Computed values

## orthorhombic Ca2Ag3 (space group Immm, #71)
PET-OMat-S (machine-learned potential) results
remark: without LO-TO splitting
maximum zone-center phonon frequency (no LO-TO splitting): 181 cm⁻¹

## RbCdAlBr6 (space group P312)
HSE06 results
calculated lowest direct band-gap energy E_dir: 4.506 eV

## monoclinic Mg3Pt6Co2Ni (space group C2/m, #12)
PBEsol results
density of states within about 0.4 eV of the Fermi energy: 0.863 states/eV per atom
near-E_F spin polarization: -40.80 %
G_VRH: 82.57 GPa
Young's modulus (Voigt–Reuss–Hill average): 215.7 GPa
highest Γ-point phonon frequency of the simulation cell: 368.5 cm⁻¹
highest spin magnetic moment among all atomic sites: 1.827 μ_B

## monoclinic Sc2BiSbSe4Te2 (space group Cm, #8)
PBEsol0 results
calculated lowest direct band-gap energy E_dir: 1.879 eV

## cubic Ca3PBr3 (space group Pm-3m, #221), uniaxial [001] strain of -1.5%, laterally clamped
LDA results
remark: doubtful
static dielectric constant: 11.3

## orthorhombic ZrNb2C2 (space group Immm, #71)
PBEsol results
remark: without LO-TO splitting
maximum zone-center phonon frequency (no LO-TO splitting): 626 cm⁻¹

## tetragonal HfNi2B2 (space group I4/mmm, #139)
RPA@r²SCAN results
formation energy: -0.60 eV per atom

## tetragonal RbLiMgSe2 (space group I-4m2, #119)
MS2 results
remark: doubtful: it includes the strain energy of another functional's geometry
formation energy: -1.38 eV per atom

## hexagonal Hf2SnN (space group P63/mmc, #194), at the lattice parameters of Ti2SnN
r2SCAN results
mean nearest-neighbour (NN) spacing: 2.338 angstrom
average Hf-site bond length (3 nearest neighbors): 2.174 angstrom

## Sn3Si5GeC3 (space group Cm)
HSE06 results
calculated E_g: 0.23 eV

## cubic Sr2ZrAlO6 (space group Fm-3m, #225)
r2SCAN results
density of states within about 0.2 eV of the Fermi energy: 0.456 states/eV per atom
G_VRH: 92.18 GPa
Young's modulus (Voigt–Reuss–Hill average): 233.4 GPa
elastic stiffness c11: 302.7 GPa
elastic stiffness c12: 98.17 GPa
elastic stiffness c44: 86.01 GPa

## BaPbF2Br2 (space group P4mm)
DD-r²SCANH results
calculated lowest direct band-gap energy E_dir: 5.293 eV